DFT (LDA) gives Ti₃C₂Si MAX phase a theoretical band gap of 0.00 eV. Measurements on it find a band gap of 0 eV (a metal, no gap).